With r2SCAN+rVV10, we obtain for the reaction HfI4 → HfI3* + I* at a full inhibitor layer of trimethoxy(propyl)silane (bound by Si(nPr)(OMe)3 → SiC6H15O3* + ½ H2; 1.9 per nm²), less one molecule per cell, on bare (0001) face of ruthenium (supercell area of 1.57 nm²) (remark: an unconfirmed saddle) a QTAIM charge of the reacting Ru atom at the transition state of 0.00 e, a QTAIM charge of the reacting Hf atom at the transition state of 1.68 e and a QTAIM charge of the reacting I atom at the transition state of -0.34 e.